We ran r²SCAN on a scandium-on-titanium substitution (ScTi) in tausonite (strontium titanium trioxide) and found that its Bader charge of the Sc atom (defect charge +1) is 2.06 e and its Bader charge of the Sc atom (defect charge -1) is 2.06 e.
We ran r²SCAN+rVV10 on a top Sc atom (originally bonded to 6 F) carrying 1 OCH3 (the surface has 1 F fewer) on ScF3(100) at its sixfold site (1.62 nm² cell) and found that its Bader charge of the Sc atom is 2.25 e, its total Bader charge of the ligands is -0.65 e, its outward displacement of the Sc atom is -0.34 Å, its length of the Sc atom's shortest bond to the surface is 2.02 Å and its number of the Sc atom's remaining bonds to the surface is 5.